Compound; Symmetry; Case; Method; Remark; Result; lab value
CaSnO₃ (calcium stannate); R3m; under 8 GPa; HSE06@PBE; -; calculated smallest direct gap 5.333 eV; -
PtSi; P63/mmc; -; SCAN; -; "density of states within about 0.2 eV of the Fermi level 0.326 states/eV per atom; mean Fermi velocity 9.566 10⁵ m/s"; -
TlNaPb₂I₆; P4/mmm; -; PBEsol; -; "density 4.874 g/cm³; mean distance to the nearest neighbour 3.341 Å; lattice constant a 6.195 Å; lattice constant c 12.46 Å; mean distance from the Na site to its 12 nearest neighbours 4.521 Å"; -
La3FeAl2O9; P4/mmm; -3% uniaxial strain along [001]; PBE; -; "density of states within about 0.4 eV of the Fermi level 0.213 states/eV per atom; energy relative to the unstrained cell 9.291 meV/atom; uniaxial stress, positive in tension -8.682 GPa"; -
AgGaOS; Pmm2; -1.2% biaxial strain parallel to (010); PW91; -; calculated band gap 0.00 eV; -
TaGa; P4/mmm; -; r2SCAN; doubtful: it includes the strain energy of another functional's geometry; formation energy -0.16 eV/atom; -
GeSiO₄; Cmmm; +0.5% [100] uniaxial strain; rigid-ion Morse (force field); -; "energy relative to the unstrained cell 0.236 meV/atom; uniaxial stress, positive in tension 1.683 GPa"; -
SnSiS₂Se₂; P2/m; -; rev-vdW-DF2; -; volume 23.0 Å³/atom; -
HfZrSe₄; P3̄m1; -1% biaxial strain parallel to (0001); PET-OMAD-S+D3(BJ) (machine-learned potential); -; "energy relative to the unstrained cell 1.704 meV/atom; mean in-plane stress, positive in tension -1.222 GPa"; -
HfZrSnS₆; P3m1; -; r2SCAN+D3(BJ); -; hole mass (harmonic mean over directions) 0.870 m_e; -
EuSiN₂; P3m1; -; PBEsol; -; formation energy -0.81 eV/atom; -
bcc iron; Im3̄m; -; PBE; -; "density 8.200 g/cm³; mean distance to the nearest neighbour 2.449 Å; lattice constant a 2.828 Å; mean distance from the Fe site to its 8 nearest neighbours 2.449 Å"; density = 7.86 g/cm³ (α (bcc)), a = 2.866 Å (bcc, ferrite phase in carbon steel)
Rb₅CuSe₃; P6̄2m; +2% biaxial strain parallel to (112̄0); HSE06; -; calculated smallest direct gap 1.305 eV; -
Sn2GeSiO8; Cmm2; -1.2% biaxial strain in the (010) plane; PBE; -; electron effective mass 0.24 m_e; -
Cr₃Si (trichromium silicide); Fm3̄m; +2% biaxial strain parallel to (110); PBE; doubtful; "density of states within about 0.2 eV of the Fermi level 0.701 states/eV per atom; mean Fermi velocity 2.364 10⁵ m/s; spin polarisation near the Fermi level -51.61 %; largest spin moment on one atom 1.512 μB; energy relative to the unstrained cell 9.032 meV/atom; mean in-plane stress, positive in tension 6.132 GPa"; -
In₈P₇As; Cm; -3% biaxial strain parallel to (010); r2SCAN; -; calculated smallest direct gap 0.919 eV; -
Cs₂LiInCl₆; P4/mmm; +1.6% biaxial strain parallel to (001); HSE06@PBE; -; calculated smallest direct gap 2.572 eV; -
InGaPSb; Cm; -2.4% axial strain along [001] at fixed cross-section; PBEsol; -; "mean distance to the nearest neighbour 2.463 Å; shortest distance from Sb to its first shell of neighbours 2.592 Å; longest distance from Sb to its first shell of neighbours 2.844 Å"; -
GaSiGe₂; P1; P1-type order, 62% pairs of dissimilar atoms; MACE-MPA-0 (machine-learned potential); -; "shear modulus (Hill average) 16.89 GPa; Young's modulus (Hill average) 46.03 GPa; highest zone-centre vibration of the computed cell 261.2 cm⁻¹; energy relative to the P2 order -10.28 meV/atom"; -
TiMo₂Si₆; C222; -; PET-OMat-S (machine-learned potential); -; volume 13.7 Å³/atom; -
Ta₅Cr₅N₁₂; P321; -; MACE-MPA-0 (machine-learned potential); -; formation energy -0.78 eV/atom; -
MgPbZn₃S₅; R3m; -; LDA; -; volume 21.6 Å³/atom; -
InGaP₂; P3m1; -; PBE; -; hole mass (harmonic mean over directions) 0.182 m_e; -
Sn₃Ge₅Se₇Te; Pm; under +1.8% shear between [100] and [010]; HSE06@PBE; doubtful: the k-points may have missed a band edge, or a crossing of bands; calculated band gap 1.00 eV; -
CaZn₂Cu₃; Cmmm; +3% [100] uniaxial strain; PBE; doubtful: the k-mesh, or the interpolation on it, may be too coarse; density of states within about 0.2 eV of the Fermi level 0.440 states/eV per atom; -
BaAg₂S₂; P3̄m1; +1.5% biaxial strain parallel to (101̄0); PBEsol; -; "energy relative to the unstrained cell 3.349 meV/atom; mean in-plane stress, positive in tension 1.537 GPa"; -
wurtzite ZnO; P63mc; +0.5% uniaxial strain along [11-20]; PBE0@PBE; -; calculated smallest direct gap 3.277 eV; unstrained ZnO (wurtzite, P63mc): band gap = 3.2 eV
ZrCoAs; F-43m; -; PBE; -; "elastic constant C44 77.06 GPa; Poisson's ratio (Hill average) 0.273; longitudinal speed of sound in a polycrystal 5.901 km/s; transverse speed of sound in a polycrystal 3.300 km/s; elastic Debye temperature 428.7 K"; -
ZrSn₂S₃Se₃; -; 2D sheet, with the lattice vectors of TiSn₂S₃Se₃; r2SCAN; -; electron effective mass 0.38 m_e; -
GeS; P63mc; -; rev-vdW-DF2; -; "density 3.443 g/cm³; mean distance to the nearest neighbour 2.476 Å; lattice constant a 4.578 Å; lattice constant c 5.563 Å; shortest distance from Ge to another atom 2.476 Å"; GeS (amorphous): density = 3.31 g/cm³ (red-brown form, specific gravity)
LiNbO3-type manganese titanate; -; under 8 GPa; PBEsol; doubtful; hole mass (harmonic mean over directions) 4.165 m_e; -
Al₄HfZrC₅; R3m; -2% biaxial strain parallel to (0001); r2SCAN+rVV10; -; calculated band gap 0.00 eV; -